crystal	symmetry	case	theory	computed VBM–CBM gap [eV]
Y3Au2Zn3	Cmcm	(010)-oriented surface, 10.3 Å thick	HSE06	0.00
Ti6VCrMn8	I4/mmm	-	LDA	0.00